Simulation summary

formula	system	theory	remark	result
dimerized Si(100)-(2×1) with one terminal Si-H bond per dimer atom	etch step (*Si)2(*SiH)CF + HF(g) → (*Si)2CHF + *SiHF (HF breaking the C-Si dimer bond; C in place of the reacting Si atom), in-plane cell area of 1.18 nm²	transition-state theory on HSE06-D3(BJ)//r²SCAN+rVV10	r2SCAN+rVV10 missed its lab check on barriers	log10 of the reaction rate per free site in s⁻¹ from the gas phase at 1 Torr and 25 °C -21.7; log10 of the reaction rate per free site in s⁻¹ from the gas phase at 1 Torr and 250 °C -10.9; log10 of the reaction rate per free site in s⁻¹ from the gas phase at 1 Torr and 600 °C -5.1; log10 k (k in s⁻¹, reaction from the adsorbed state, 25 °C) -15.8; log10 k (k in s⁻¹, reaction from the adsorbed state, 250 °C) -3.6
OH-terminated amorphous SiO2 (4.1 OH nm⁻²)	reaction O-H* + SiH2I2 → O-SiHI2* + H2 (first ligand exchange), simulation cell of area 1.45 nm²	transition-state theory on r²SCAN+rVV10	this method missed its lab check on barriers; a lower path may exist; one patch of a glass that a learned potential made	log10 of the reaction rate per free site (s⁻¹) from the gas phase at 1 Torr and 100 °C -7.6; log10 of the reaction rate per free site (s⁻¹) from the gas phase at 1 Torr and 200 °C -6.1; log10 of the reaction rate per free site (s⁻¹) from the gas phase at 1 Torr and 300 °C -5.1; log10 of the reaction rate per free site (s⁻¹) from the gas phase at 1 Torr and 400 °C -4.4; base-10 logarithm of the forward reaction rate constant (s⁻¹) from the adsorbed complex at 100 °C -4.2; base-10 logarithm of the forward reaction rate constant (s⁻¹) from the adsorbed complex at 200 °C -0.9